First-principles data

With harmonic transition-state theory on optB88-vdW//rev-vdW-DF2, we obtain for the surface reaction CH2CHCHCH(ads) + O(ads) → CH2CHCCH(ads) + OH(ads) on Rh(100) (remark: the same calculation in rev-vdW-DF2 missed its lab check on barriers) a lg(kf/s⁻¹) at 200 °C, site-normalised, unit coverages of 0.2, a lg(kf/s⁻¹) at 300 °C, site-normalised, unit coverages of 2.4, a lg(kf/s⁻¹) at 400 °C, site-normalised, unit coverages of 3.9 and a log10 of the reverse rate coefficient in s⁻¹ per surface site at 300 °C, for unit coverages of the reacting species of -0.5.
Calculations on the reaction MoCpCl* → MoCl* + (Cp)* on Mo(110) with harmonic transition-state theory on r²SCAN+rVV10//rev-vdW-DF2 (remark: the same calculation in rev-vdW-DF2 missed its lab check on barriers; an adsorbate's ring lies on the surface, and has nearly left its metal) yield a log10 of the forward rate constant in s⁻¹ at 200 °C of 7.5, a log10 of the forward rate constant in s⁻¹ at 300 °C of 8.4 and a log10 of the forward rate constant in s⁻¹ at 400 °C of 9.1.
With harmonic transition-state theory on r²SCAN+rVV10//rev-vdW-DF2, we obtain for the reaction Ir(CH2CH)(acac)* → Ir(acac)* + CH2CH* on Ir(100) (acac: acetylacetonate) (remark: the same calculation in rev-vdW-DF2 missed its lab check on barriers) a log10 of the forward rate constant in s⁻¹ at 200 °C of 6.4, a log10 of the forward rate constant in s⁻¹ at 300 °C of 7.8, a log10 of the forward rate constant in s⁻¹ at 400 °C of 8.8 and a log10 of the reverse rate coefficient in s⁻¹ per surface site at 300 °C, for unit coverages of the reacting species of 4.2.